DFT results

Crystal & Space group & Case & Method & Remark & Result & measured \\
\hline
rock-salt InP(210) slab & - & - & r2SCAN & - & surface energy 0.58 J/m2 & InP (F-43m): surface energy = 0.86 J/m² (single crystal, (110) face, indentation bend fracture) \\
Ca$_{4}$HfTi$_{3}$Si$_{4}$O$_{20}$ & P-1 & gap: G0W0, wavelength: 266, thickness: 500 & r2SCAN with independent particles and G0W0's gap, where absorption reaches 1 per μm & by direct transitions alone, 0.12 eV above the indirect gap & photon energy at which absorption reaches 1 per μm 5.76 eV & - \\
Cs8Ga27Sb19 & R3 & - & HSE06 & - & computed band gap 0.95 eV & - \\
W$_{2}$Re$_{4}$B$_{3}$ & Ima2 & - & r2SCAN+rVV10 & - & bulk modulus 391 GPa & - \\
ScAsSe$_{2}$S & P6$_{3}$/m & - & r2SCAN+rVV10, without spin-orbit coupling, at 300 K & - & density-of-states mass of the electrons 1.89 mₑ; density-of-states mass of the holes 0.84 mₑ & - \\
Cu$_{3}$TeSe$_{2}$(101) slab & Imm2 & - & PBEsol & - & surface energy 0.27 J/m2 & - \\
Sc$_{6}$Al$_{2}$N & Fm-3m & - & r2SCAN & - & formation energy -0.75 eV/atom & - \\
HgCdAs$_{2}$P$_{2}$ & C2 & - & r2SCAN+rVV10 & - & shear modulus 22 GPa; Young's modulus 57 GPa & - \\
Y4NiRh3BiTe3 & R3m & (11-23) surface, no spin & r2SCAN+rVV10 & - & surface energy 1.33 J/m2 & - \\
W$_{3}$B$_{4}$ & Immm & spin-orbit: if heavy & Eliashberg theory (on r2SCAN's linear response, with PBEsol's spin-orbit correction) & - & superconducting temperature by isotropic Eliashberg theory 11.4 K; superconducting temperature by anisotropic Eliashberg theory in r2SCAN, with any correction for spin-orbit coupling 11.9 K; electron-phonon coupling λ 1.01; logarithmic mean energy of the phonons that couple in r2SCAN, with any correction for spin-orbit coupling 17.3 meV; Sommerfeld coefficient γ in r2SCAN, with any correction for spin-orbit coupling 11.37 mJ/(mol K²); London penetration depth without defects 43 nm & - \\
Zn$_{2}$GeO$_{4}$(110) slab & I-42d & - & r2SCAN & - & ionization energy 7.74 eV & - \\
SrRhAl$_{3}$Si$_{3}$ & Pmm2 & - & r2SCAN & - & bulk modulus 98 GPa & - \\
SrSnV2WO11 & Cc & - & r2SCAN & - & density 4.75 g/cm³; energy above competing phases 14 meV/atom; cohesive energy 5.86 eV/atom & - \\
Ti$_{6}$AuIn & Pm-3 & - & r2SCAN & - & bulk modulus 125 GPa & - \\
VWReB6 & R-3m & - & Meep, on r2SCAN+rVV10 & - & wire-grid extinction ratio at 248 nm 40.1 dB; wire-grid transmittance at 248 nm 41 % & - \\
NdAlO$_{3}$ perovskite(12-32) slab & R-3c & - & r2SCAN+rVV10 & - & surface energy 1.96 J/m2 & - \\
Ra$_{2}$PbTiO$_{6}$ & Amm2 & - & r2SCAN, averaged at 300 K, over all directions & - & mean hole mass 2.20 mₑ & - \\
GaPON2 & P21 & - & r2SCAN & - & formation energy -1.13 eV/atom & - \\
AlSn$_{6}$O$_{8}$ & F-43m & - & r2SCAN, with independent particles & - & film's extinction coefficient k at 248 nm 1.32; film's refractive index n at 248 nm 1.97 & - \\
HgZnAsBr & Pna2$_{1}$ & wavelength: 355, thickness: 2000, diameter: 80, bias: 5, gap: HSE06, bands: semilocal & a photodiode's simulation (drift-diffusion, with HSE06's gap and AMSET on r2SCAN's bands) & - & photodiode bandwidth 3.67 GHz; quantum efficiency at 355 nm 100 %; bandwidth-efficiency product 3.67 GHz; saturation current density 241.0 A/cm² & - \\
ScIr$_{2}$O$_{6}$ & P-31m & - & r2SCAN & - & density 8.56 g/cm³; energy above competing phases 110 meV/atom; cohesive energy 5.52 eV/atom; states at Fermi level 0.45 per eV per atom & - \\
Pb$_{4}$Ti$_{3}$VO$_{12}$ & I4mm & - & r2SCAN, at 0 K, by one route & - & spontaneous polarisation 127.1 μC/cm² & - \\
GeSiBr & P63/mmc & temperature: 300, bands: hse06, carriers: electrons, doping: 19 & AMSET (r2SCAN's bands fitted to HSE06's, with spin-orbit coupling) & - & Seebeck coefficient with 10¹⁹ electrons per cm³ at 300 K by AMSET -182 μV/K; peak power factor with electrons at 300 K by AMSET 17.1 μW/(cm K²); peak power factor with electrons at 300 K by AMSET along the best axis 25.7 μW/(cm K²); ratio of the best axis's peak power factor with electrons at 300 K by AMSET to the worst axis's at that doping 533.2; peak figure of merit with electrons at 300 K for an assumed lattice 0.43 & - \\
LaBiTe3 & R3m & - & HSE06 with spin-orbit coupling & - & Rashba coefficient of the conduction edge in HSE06 4.05 eV Å; overall share of the conduction edge's spins on one axis in HSE06 50 %; excess of the least direct gap over the band gap with spin-orbit coupling in HSE06 0.00 eV; overall share of the valence edge's spins on one axis in HSE06 50 %; valley splitting of the valence edge in HSE06 0.000 meV & - \\